Computed values

According to transition-state theory on rev-vdW-DF2//r²SCAN+rVV10, the reaction C3H9Si* + H2O → C3H10OSi + H* at a full inhibitor layer of chlorotrimethylsilane (bound by SiMe3Cl → SiC3H9* + Cl*; 2.0 per nm²) on bare W(110) slab (1.48 nm² supercell, gas pressure 10 Pa) (remark: r2SCAN+rVV10 missed its lab check on layers' densities and losses; a higher saddle may lie on the way; with estimated vibrations) has a log10(k_−1/s⁻¹) for the reverse step at 250 °C of 0.1 and a log10 of the reaction probability per impingement at T = 250 °C of -4.3.
At the transition-state theory on optB88-vdW//r²SCAN+rVV10 level, the reaction [CH3O]* + Hf(NMe2)4 → NMe2* + [CH3O]Hf(NMe2)3 (Hf(NMe2)4 = tetrakis(dimethylamido)hafnium) at a full inhibitor layer of trimethoxy(propyl)silane (bound by Si(nPr)(OMe)3 → SiC5H13O2* + CH3O*; 1.7 per nm²), less one molecule per cell, on clean TiN (100) facet (1.78 nm² supercell, gas pressure 10 Pa) (remark: not checked against measurements; from a constrained structure, not a true saddle; in the adsorbed product the ligand only bridges to the surface; its electronic state is in doubt; the constraint may raise the top; the products lie above the transition state; with estimated vibrations) shows a log10(k_−1/s⁻¹) for the reverse step at 250 °C of 7.6.
According to transition-state theory on HSE06-D3(BJ)//r²SCAN+rVV10, the reaction MoCl5 → MoCl4* + Cl* on hydroxylated monoclinic ZrO2(-111), with 4.5 bridging OH per nm² (1.33 nm² cell, gas at 10 Pa) (remark: r2SCAN+rVV10 missed its lab check on sticking probabilities; an unconfirmed saddle; other bonds change too; the saddle may be that of another motion; with estimated vibrations) has a log10(k_−1/s⁻¹) for the reverse step at 250 °C of 6.1.
At the transition-state theory on HSE06-D3(BJ)//r²SCAN+rVV10 level, the reaction Ru(dmbd)(CO)3 → Ru(dmbd)(CO)2* + CO (Ru(dmbd)(CO)3 = tricarbonyl(2,3-dimethylbutadiene)ruthenium) at a full inhibitor layer of (dimethylamino)trimethylsilane (bound by SiMe3(NMe2) + H* → SiC3H9* + C2H7N; 0.7 per nm²) on SiOCH, modeled as methylated amorphous SiO₂ with 2.8 Si-CH₃ and 1.4 OH per nm² (1.45 nm² supercell, gas pressure 10 Pa) (remark: not checked against measurements; a product has no bond to the surface, and might desorb; from a constrained structure, not a true saddle; one patch of a glass that a learned potential made; the slab may have a lower form; with estimated vibrations) shows a log10(k_−1/s⁻¹) for the reverse step at 250 °C of 9.2.
According to transition-state theory on r²SCAN+rVV10, the reaction [C5H8O2]H* + RuO4 → [C5H8O2]ORuO2(OH)* at a full inhibitor layer of pivalic acid (bound by tBuCOOH + NH2* → C5H9O2* + NH3; 3.4 per nm²) on amorphous Si₃N₄, surface groups: 4.3 NH₂/nm² + 4.3 NH/nm² (1.16 nm² supercell, gas pressure 10 Pa) (remark: not checked against measurements; an unconfirmed saddle; its edge-sharing tetrahedra may be unusually reactive; one patch of a glass that a learned potential made; the slab has a lower form; with estimated vibrations) has a log10(k_−1/s⁻¹) for the reverse step at 250 °C of -5.8 and a log10 of the reaction probability per impingement at T = 250 °C of -12.1.
At the transition-state theory on optB88-vdW//r²SCAN+rVV10 level, the reaction [C2H6N]* + MoO2Cl2 → Cl* + [C2H6N]MoO2Cl at a full inhibitor layer of (dimethylamino)trimethylsilane (bound by SiMe3(NMe2) → SiC3H9* + C2H6N*; 0.8 per nm²) on bare amorphous HfO₂ surface (1.19 nm² supercell, gas pressure 10 Pa) (remark: not checked against measurements; from a constrained structure, not a true saddle; in the adsorbed product the ligand only bridges to the surface; one patch of a glass that a learned potential made; with estimated vibrations) shows a log10(k_−1/s⁻¹) for the reverse step at 400 °C of 9.9.
At the transition-state theory on r²SCAN+rVV10 level, the reaction HfCp(NMe2)3 → C11H22HfN3* + H* (by C-H scission; HfCp(NMe2)3 = (cyclopentadienyl)tris(dimethylamido)hafnium) at a full inhibitor layer of methanethiol (bound by MeSH → CH3S* + ½ H2; 6.1 per nm²) on bare Cu(111) (1.48 nm² cell, gas at 10 Pa) (remark: not checked against measurements; other bonds change too; the inhibitors move aside, over an unknown barrier; with estimated vibrations) shows a log10(k_−1/s⁻¹) for the reverse step at 250 °C of 4.8.
At the transition-state theory on rev-vdW-DF2//r²SCAN+rVV10 level, the reaction RuCpEt(CO)2 → C9H9O2Ru* + H* (by C-H scission; RuCpEt(CO)2 = dicarbonyl(cyclopentadienyl)(ethyl)ruthenium) on bare TiSi₂(001) in the C54 phase (1.57 nm² supercell, gas pressure 10 Pa) (remark: this method missed its lab check on sticking probabilities; the product is barely a minimum; the slab has a lower form; with estimated vibrations) shows a log10(k_−1/s⁻¹) for the reverse step at 250 °C of 13.0.
At the transition-state theory on r²SCAN+rVV10 level, the reaction [C6H6N]* + MoCl5 → Cl* + [C6H6N]MoCl4* at a full inhibitor layer of aniline (bound by aniline + OH* → C6H6N* + H2O; 3.9 per nm²) on amorphous Ta2O5 with 4.7 OH per nm² (1.27 nm² cell, gas at 10 Pa) (remark: not checked against measurements; from a constrained structure, not a true saddle; in the adsorbed product the ligand only bridges to the surface; one patch of a glass that a learned potential made; the slab has a lower form; the top may be a constrained point on the way into the layer; with estimated vibrations) shows a log10(k_−1/s⁻¹) for the reverse step at 400 °C of 9.6.
According to transition-state theory on rev-vdW-DF2//r²SCAN+rVV10, the reaction HfCl4 → HfCl3* + Cl* at a full inhibitor layer of butanethiol (bound by BuSH → C4H9S* + ½ H2; 5.4 per nm²), less one molecule per cell, on bare Pt(111) slab (1.67 nm² supercell, gas pressure 10 Pa) (remark: not checked against measurements; from a constrained structure, not a true saddle; the inhibitors move aside, over an unknown barrier; the top may be a constrained point on the way into the layer; with estimated vibrations) has a log10(k_−1/s⁻¹) for the reverse step at 250 °C of 10.6 and a log10 of the site-normalized forward reaction rate in s⁻¹ at 250 °C, treating the reaction as irreversible of 3.2.
According to transition-state theory on optB88-vdW//r²SCAN+rVV10, the reaction Hf(MeCp)2Me(OMe) → C14H19HfO* + H* (by C-H scission; Hf(MeCp)2Me(OMe) = methoxo(methyl)bis(methylcyclopentadienyl)hafnium) at a full inhibitor layer of butylphosphonic acid (bound by BuPO3H2 → PC4H10O3* + ½ H2; 5.7 per nm²), less one molecule per cell, on bare Ru(0001) slab (1.57 nm² supercell, gas pressure 10 Pa) (remark: not checked against measurements; a higher saddle may lie on the way; a product has no bond to the surface, and might desorb; an unconfirmed saddle; the reference layer relaxed to a lower form; with estimated vibrations) has a log10(k_−1/s⁻¹) for the reverse step at 250 °C of -4.4.
At the transition-state theory on optB88-vdW//r²SCAN+rVV10 level, the reaction [C3H5O]* + MoCl5 → Cl* + [C3H5O]MoCl4* at a full inhibitor layer of acetone (bound by acetone → C3H5O* + ½ H2; 4.6 per nm²) on bare Mo(110) slab (1.54 nm² supercell, gas pressure 10 Pa) (remark: not checked against measurements; each molecule is taken to wait as the bound ion; from a constrained structure, not a true saddle; the top may be a constrained point on the way into the layer; with estimated vibrations) shows a log10(k_−1/s⁻¹) for the reverse step at 400 °C of 11.2.
At the transition-state theory on ωB97M-V//r²SCAN+rVV10 level, the reaction OH* + HCOOH → O2CH* + H2O on amorphous Al₂O₃ with 7.2 OH/nm² (1.11 nm² supercell, gas pressure 10 Pa) (remark: r2SCAN+rVV10 missed its lab check on sticking probabilities; one patch of a glass that a learned potential made; the slab has a lower form; with estimated vibrations) shows a log10(k_−1/s⁻¹) for the reverse step at 250 °C of 11.8 and a log10 of the reaction probability per impingement at T = 250 °C of -0.1.
According to transition-state theory on rev-vdW-DF2//r²SCAN+rVV10, the reaction HfCl4 → HfCl3* + Cl* at a full inhibitor layer of aniline (bound by aniline + OH* → C6H6N* + H2O; 3.6 per nm²) on w-CoO(0001) with a bridging OH density of 5.7 × 10¹⁴ cm⁻² (Co native oxide model) (1.40 nm² supercell, gas pressure 10 Pa) (remark: not checked against measurements; from a constrained structure, not a true saddle; its electronic state is in doubt; other bonds change too; the constraint may raise the top; this method nearly closes the oxide's gap; with estimated vibrations) has a log10(k_−1/s⁻¹) for the reverse step at 250 °C of 3.5.
According to transition-state theory on rev-vdW-DF2//r²SCAN+rVV10, the reaction O-H* + MoCl5 → O-MoCl4* + HCl at a full inhibitor layer of (dimethylamino)trimethylsilane (bound by SiMe3(NMe2) + H* → SiC3H9* + C2H7N; 2.7 per nm²), less one molecule per cell, on W native oxide, modeled as a-WO₃ with 4.1 OH/nm² (1.46 nm² supercell, gas pressure 10 Pa) (remark: not checked against measurements; a product has no bond to the surface, and might desorb; a surface atom is drawn up, over an unknown barrier; from a constrained structure, not a true saddle; may be too low, as electrons probably enter the slab's coarsely sampled conduction band; one patch of a glass that a learned potential made; with estimated vibrations) has a log10(k_−1/s⁻¹) for the reverse step at 400 °C of 2.4.
At the transition-state theory on r²SCAN+rVV10 level, the reaction C6H17N2Si* + H2 → SiMe2(NMe2)2 + H* at a full inhibitor layer of bis(dimethylamino)dimethylsilane (bound by SiMe2(NMe2)2 → SiC6H17N2* + ½ H2; 0.7 per nm²) on bare Co(0001) slab (1.47 nm² supercell, gas pressure 10 Pa) (remark: this method missed its lab check on layers' densities and losses; a higher saddle may lie on the way) shows a log10(k_−1/s⁻¹) for the reverse step at 250 °C of 4.2 and a log10 of the reaction probability per impingement at T = 250 °C of -3.0.